formula  system  functional  remark  initial-state ⟨E$_B$(defect) − E$_B$(no defect)⟩ for the O 1s level of the same atoms [eV]
amorphous InGaZnO4 (cooled at 3 K/ps)  14 O atoms (those within 4 Å of the defect) at an O vacancy (charge +2; the missing O was bonded to 1 In, 1 Ga and 1 Zn; nearest metals Zn at 2.3 Å, Zn at 2.8 Å, Ga at 3.0 Å, Ga at 3.0 Å and In at 3.2 Å)  r²SCAN  not checked against measurements; a learned potential made the glass; without the cell's charged background, about 0.2 eV higher per unit of positive charge  0.08